Calculated properties

Rb5YO4 [Pmmn, #59], (011) facet by DFT (r2SCAN) -> specific surface energy 0.29 J m-2